First-principles data

LAK gives PbHgTe2 in No. 166 (P = 1 GPa) a theoretical bandgap of 0.00 eV.